* tetragonal CdNi2AuN (P4/mmm, tetragonal): hybrid DFT (HSE06) formation energy 0.16 eV per atom
* SnSi4 (C2/m): DFT-PBEsol volume 22.5 Å³ per atom
* TeSe2 (C2/m): rVV10 volume 28.6 Å³ per atom
* BaCu3B2 (P6/mmm): r2SCAN+SOC volume 13.4 Å³ per atom
* GaAl$_{2}$PAs$_{2}$ (No. 119): GFN1-xTB (tight binding) volume 22.2 Å³ per atom
* MgInF$_{6}$ (No. 225): PET-MAD-S 1.6 (machine-learned potential) (remark: without LO-TO splitting) highest zone-center phonon 566 cm⁻¹
* CdZnSeTe (I212121), at 8 GPa: DFT-PBEsol volume 24.7 Å³ per atom
* Ba2SiO4 (Fddd): MACE-MPA-0 (machine-learned potential) formation energy -3.04 eV per atom; vs observed: Ba2SiO4 (orthorhombic, Pnma): formation enthalpy = -2272.3 kJ/mol (298 K)
* GaAl$_{2}$PSb$_{2}$ (No. 156), +1.2% (0001) biaxial strain: DFT-PBEsol energy relative to the unstrained cell 2.666 meV/atom, mean in-plane stress, positive in tension 1.370 GPa
* CsKAuP (No. 11), P = 4 GPa: DFT-PBEsol lowest optical phonon at the zone centre (negative if imaginary) 45.18 cm⁻¹
* Al$_{2}$Sn$_{3}$SiO$_{11}$ (No. 1): rVV10 mean distance from Sn to its 4 nearest neighbours 1.981 Å
* CaIrRhO$_{6}$ (No. 149): hybrid DFT (HSE06) (remark: doubtful) volume 12.8 Å³ per atom
* Hf$_{2}$InN (No. 194): MACE-MPA-0 (machine-learned potential) (remark: without LO-TO splitting) highest zone-center phonon 368 cm⁻¹
* CdIn2SeTe3 (P1): rev-vdW-DF2 (remark: doubtful: it includes the strain energy of another functional's geometry) formation energy -0.37 eV per atom
* ordered Cd$_{0.75}$Zn$_{0.25}$Se (No. 215), P = 10 GPa: DFT (LDA) (remark: doubtful) mean electronic relative permittivity 8.534, long-wavelength refractive index (mean over directions) 2.921
* ScPtPd2 (P4/mmm), at 10 GPa: hybrid DFT (HSE06) volume 14.9 Å³ per atom